First-principles data

Formula, Symmetry, Case, Theory, Density of states within about 0.2 eV of the Fermi energy [states/eV per atom]
Zr6NbRh5(001) surface, #71, 13.7 Å thick film, hybrid DFT (HSE06), 0.500
CaCuO2, #63, -, hybrid DFT (HSE06), 0.128